Formula & System & Method & Remark & Result \\
\hline
product complex of the gas-phase abstraction Pt(CH3)2(cod) + O → Pt(cyclo[CH2CH2CHCHCH2CHCHCH])(CH3)2 + OH & triplet; cod: 1,5-cyclooctadiene & ωB97X-D3(BJ) & - & entropy change from the isolated reactants at 298 K and 1 bar -100.1 J/(mol K); platinum–oxygen interatomic distance for the additional bond joining the reactants 2.17 angstrom; MBO(Pt–O) for the additional bond between reactants 1 and 2 0.75; Σq_Hirshfeld (atoms of reactant 1) 0.41 e; sum of atomic spin populations over the first reactant 1.65 \\
product complex in the Al(C$_2$H$_4$)(C$_2$H$_5$)$_2$ + NH$_3$ abstraction channel of the gas-phase Al(C$_2$H$_5$)$_3$ + NH$_2$ reaction & spin multiplicity 2 & ωB97X-D3(BJ) & - & entropy change from the isolated reactants at 298 K and 1 bar -142.4 J/(mol K); aluminum–nitrogen interatomic distance for the additional bond joining the reactants 2.06 angstrom; MBO(Al–N) for the additional bond between reactants 1 and 2 0.53; Σq_Hirshfeld (atoms of reactant 1) -0.14 e; sum of atomic spin populations over the first reactant 0.98 \\
an intermediate of the gas-phase ligand exchange Mo(CH2CHCH2)Cp(CO)2 + Al(CH3)2Cl → MoCpCl(CO)2 + Al(CH2CHCH2)(CH3)2 & singlet, with both the old and the new bonds & ωB97X-D3(BJ) & - & entropy change from the isolated reactants at 298 K and 1 bar -191.8 J/(mol K); Σq_Hirshfeld (atoms of reactant 1) 0.18 e \\
intermediate in the oxidative addition reaction W(CO)$_5$ + GeH$_4$ → WH(GeH$_3$)(CO)$_5$ in the gas phase & spin singlet, original and newly formed bonds coexisting & ωB97X-D3(BJ) & - & entropy change from the isolated reactants at 298 K and 1 bar -133.9 J/(mol K); Σq_Hirshfeld (atoms of reactant 1) -0.06 e \\
product complex for the gas-phase ligand-exchange reaction Ti(CH$_3$)I$_3$ + Al(CH$_3$)$_3$ → Ti(CH$_3$)$_2$I$_2$ + Al(CH$_3$)$_2$I & S = 0 & ωB97X-D3(BJ) & - & entropy change from the isolated reactants at 298 K and 1 bar -162.5 J/(mol K); iodine–aluminum interatomic distance for the additional bond joining the reactants 2.63 angstrom; MBO(I–Al) for the additional bond between reactants 1 and 2 0.62; Σq_Hirshfeld (atoms of reactant 1) 0.06 e \\
pre-reactive complex of the gas-phase protonolysis reaction Ti(CH$_3$CH(CH$_3$)O)4 + CH$_3$OH -> Ti(CH$_3$CH(CH$_3$)O)3(CH$_3$O) + CH$_3$CH(CH$_3$)OH & S = 0 & ωB97X-D3(BJ) & - & entropy change from the isolated reactants at 298 K and 1 bar -166.7 J/(mol K); Σq_Hirshfeld (atoms of reactant 1) -0.12 e \\
the reactant complex of the gas-phase reaction Al(CH3)3 + HOSiH2OSiH2OH → Al(OSiH2OSiH2OH)(CH3)2 + CH4 & singlet; path: direct proton transfer from the second OH; second reactant: a molecular model of a pair of neighbouring silanols; surface modeled: silica & ωB97X-D3(BJ) & - & entropy change from the isolated reactants at 298 K and 1 bar -187.5 J/(mol K); Σq_Hirshfeld (atoms of reactant 1) -0.22 e \\
reactant complex of the gas-phase ligand exchange MoCp2Cl2 + Al(CH3)3 → Mo(CH3)Cp2Cl + Al(CH3)2Cl & S = 0 & ωB97X-D3(BJ) & spin-contaminated & entropy change from the isolated reactants at 298 K and 1 bar -195.5 J/(mol K); Σq_Hirshfeld (atoms of reactant 1) 0.35 e \\
intermediate of the gas-phase protolysis Ti(CH3)2Cp2 + HI → Ti(CH3)Cp2I + CH4 & singlet spin state, no reacting bonds other than Ti–C (old) and H–C (new) & ωB97X-D3(BJ) & - & entropy change from the isolated reactants at 298 K and 1 bar -148.1 J/(mol K); titanium–hydrogen interatomic distance for the additional bond joining the reactants 2.25 angstrom; MBO(Ti–H) for the additional bond between reactants 1 and 2 0.12; Σq_Hirshfeld (atoms of reactant 1) 0.58 e \\
pre-reaction complex of the gas-phase protolysis MoOCl$_3$ + H$_2$O$_2$ → MoO(OOH)Cl$_2$ + HCl & spin multiplicity 2 & ωB97X-D3(BJ) & - & entropy change from the isolated reactants at 298 K and 1 bar -175.2 J/(mol K); Σq_Hirshfeld (atoms of reactant 1) -0.14 e; sum of atomic spin populations over the first reactant 0.99 \\
pre-reaction complex of the gas-phase ligand exchange ZrHCl$_3$ + AlH$_3$ → ZrH$_2$Cl$_2$ + AlH$_2$Cl & S = 0 & ωB97X-D3(BJ) & - & entropy change from the isolated reactants at 298 K and 1 bar -159.4 J/(mol K); zirconium–aluminum interatomic distance for the additional bond joining the reactants 2.64 angstrom; MBO(Zr–Al) for the additional bond between reactants 1 and 2 0.58; zirconium–hydrogen interatomic distance for the additional bond joining the reactants 2.10 angstrom; MBO(Zr–H) for the additional bond between reactants 1 and 2 0.34; hydrogen–aluminum interatomic distance for the additional bond joining the reactants 1.66 angstrom \\
pre-reaction complex of the gas-phase ligand exchange WH$_2$Cl$_4$ + AlH$_3$ → WH$_3$Cl$_3$ + AlH$_2$Cl & S = 0 & ωB97X-D3(BJ) & - & entropy change from the isolated reactants at 298 K and 1 bar -156.2 J/(mol K); tungsten–aluminum interatomic distance for the additional bond joining the reactants 2.76 angstrom; MBO(W–Al) for the additional bond between reactants 1 and 2 0.44; hydrogen–aluminum interatomic distance for the additional bond joining the reactants 1.76 angstrom; MBO(H–Al) for the additional bond between reactants 1 and 2 0.31; Σq_Hirshfeld (atoms of reactant 1) -0.09 e \\
the reactant complex of the gas-phase ligand exchange Rh(CH2CHCH2)(CO)2 + Ga(CH3)3 → Rh(CH3)(CO)2 + Ga(CH2CHCH2)(CH3)2 & singlet & ωB97X-D3(BJ) & - & entropy change from the isolated reactants at 298 K and 1 bar -185.6 J/(mol K); rhodium–gallium interatomic distance for the additional bond joining the reactants 2.73 angstrom; MBO(Rh–Ga) for the additional bond between reactants 1 and 2 0.17; Σq_Hirshfeld (atoms of reactant 1) 0.25 e \\
product complex for the gas-phase ligand-exchange reaction ZrHCl$_3$ + SiH$_4$ → ZrH$_2$Cl$_2$ + SiH$_3$Cl & S = 0 & ωB97X-D3(BJ) & - & entropy change from the isolated reactants at 298 K and 1 bar -127.2 J/(mol K); Σq_Hirshfeld (atoms of reactant 1) -0.03 e \\
pre-reaction complex of the gas-phase protolysis GeH(OH)$_3$ + H$_2$O → Ge(OH)$_4$ + H$_2$ & S = 0 & ωB97X-D3(BJ) & - & entropy change from the isolated reactants at 298 K and 1 bar -138.6 J/(mol K); Σq_Hirshfeld (atoms of reactant 1) -0.02 e \\
reactant complex of the gas-phase abstraction SiH(N(CH3)2)3 + Br → SiH(N(CH2)(CH3))(N(CH3)2)2 + HBr & spin multiplicity 2 & ωB97X-D3(BJ) & - & entropy change from the isolated reactants at 298 K and 1 bar -120.0 J/(mol K); nitrogen–bromine interatomic distance for the additional bond joining the reactants 2.53 angstrom; MBO(N–Br) for the additional bond between reactants 1 and 2 0.41; Σq_Hirshfeld (atoms of reactant 1) 0.22 e; sum of atomic spin populations over the first reactant 0.41 \\